Compound	System	Theory	Result
α-cristobalite SiO2(101) with 4.9 nm⁻² of single (non-geminal) silanols and 0.6 nm⁻² of added HF	recoil ejection of SiF from the surface, kick along the outward normal to the group SiF as a whole, which has 3 Si-O bonds to the surface and whose Si lies 3.13 Å below the highest atom, 1.63 nm² cell at 0 K, one trajectory after a recoil of 27.94 eV	r2SCAN molecular dynamics	change in SiF height from 0 to 52.11 fs 3.52 Å; change in SiF height from 0 to 64.11 fs 4.01 Å; change in SiF height from 0 to 79.04 fs 4.53 Å; change in SiF height from 0 to 93.93 fs 5.00 Å; change in SiF height from 0 to 111.93 fs 5.52 Å
Si(100)-(2×1) surface with one OH and one H per dimer (all OH on one side of the dimer row) after substitution of F for OH at 3.4 sites/nm²	recoil ejection of SiF from the surface, kick along the outward normal to the group SiF as a whole, which has 3 Si-Si bonds to the surface and whose Si lies 1.51 Å below the highest atom, 1.18 nm² cell at 0 K, one trajectory after a recoil of 8.666 eV	r2SCAN molecular dynamics	change in SiF height from 0 to 100.3 fs 3.51 Å; change in SiF height from 0 to 125.8 fs 4.00 Å; change in SiF height from 0 to 155.8 fs 4.50 Å